La2PdAu3In4 in P-4m2 by r2SCAN => ε″ (interband, 0.5 eV) 69, ε″ (interband, 0.75 eV) 33, ε″ (interband, 1 eV) 27, ε″ (interband, 1.25 eV) 20, ε″ (interband, 1.5 eV) 20, ε″ (interband, 2 eV) 13
Ti2Cu in I4/mmm by r2SCAN => ε″ (interband, 3 eV) 11, ε″ (interband, 5 eV) 7.0
V2CrFe in P4/mmm by r2SCAN => ε″ (interband, 3 eV) 28, ε″ (interband, 5 eV) 9.9
Mg2Ag4Sn in Immm by r2SCAN => ε″ (interband, 3 eV) 7.7, ε″ (interband, 5 eV) 3.1
Sc2CoGaC in P4/mmm by r2SCAN => ε″ (interband, 3 eV) 13, ε″ (interband, 5 eV) 7.5
Ag2Te3 in R-3m by r2SCAN+rVV10 => ε″ (interband, 3 eV) 4.8, ε″ (interband, 5 eV) 4.9
CaRu4B4 in P42/nmc by r2SCAN => ε″ (interband, 3 eV) 17, ε″ (interband, 5 eV) 8.7
CuAgAu in P21/m by r2SCAN => ε″ (interband, 3 eV) 6.6, ε″ (interband, 5 eV) 4.4